Q: What does rVV10 give for epsilon-InSe in P-6m2 (+0.8% uniaxial strain along [0001])?
A: The energy relative to the unstrained cell is 0.196 meV/atom and the uniaxial stress, positive in tension is 0.252 GPa.

Task: estimate the EAM (force field) result for CoNiCuAl2 in P3m1 (+4.5% shear strain between [0001] and [1-100]).
Answer: energy relative to the unstrained cell 2.082 meV/atom and shear stress 1.000 GPa

Q: What does PET-OMAD-S (machine-learned potential) give for W2B in I4/mcm (+0.75% biaxial strain in the (110) plane)?
A: The energy relative to the unstrained cell is 2.343 meV/atom and the mean in-plane stress, positive in tension is 4.140 GPa.

Q: What does PET-OMat-S (machine-learned potential) give for Ga3AlPSb3 in Cm (+1% biaxial strain in the (010) plane)?
A: The energy relative to the unstrained cell is 1.810 meV/atom and the mean in-plane stress, positive in tension is 1.051 GPa.

Task: estimate the r²SCAN result for Sc2ZnGeN4 in I-4 (+0.8% biaxial strain in the (110) plane).
Answer: energy relative to the unstrained cell 1.231 meV/atom and mean in-plane stress, positive in tension 1.930 GPa

Task: estimate the r²SCAN result for tetragonal BaO2 (-2% uniaxial strain along [100]).
Answer: energy relative to the unstrained cell 2.290 meV/atom and uniaxial stress, positive in tension -2.034 GPa

Task: estimate the PET-OMat-S (machine-learned potential) result for Mn2CoZn in P4mm (+1.5% biaxial strain in the (100) plane, other dimensions held).
Answer: energy relative to the unstrained cell 0.719 meV/atom and mean in-plane stress, positive in tension 1.308 GPa

Q: What does GGA-PBEsol give for In2Ti2O7 in C2/m (-3% biaxial strain in the (001) plane)?
A: The energy relative to the unstrained cell is 16.54 meV/atom and the mean in-plane stress, positive in tension is -6.599 GPa.

Q: What does rSCAN give for ZnTe in P6_422 (+4.5% shear strain between [0001] and [1-100])?
A: The energy relative to the unstrained cell is 4.910 meV/atom and the shear stress is 1.433 GPa.

Q: What does r²SCAN give for InAl2PAs2 in I-4m2 (-2% uniaxial strain along [110])?
A: The energy relative to the unstrained cell is 2.165 meV/atom and the uniaxial stress, positive in tension is -1.420 GPa.

Task: estimate the r²SCAN result for AcCuOTe in P4/nmm (+2% biaxial strain in the (001) plane, other dimensions held).
Answer: energy relative to the unstrained cell 9.421 meV/atom and mean in-plane stress, positive in tension 3.301 GPa

Task: estimate the r²SCAN result for B1 BaO (+0.5% biaxial strain in the (001) plane).
Answer: energy relative to the unstrained cell 0.355 meV/atom and mean in-plane stress, positive in tension 0.705 GPa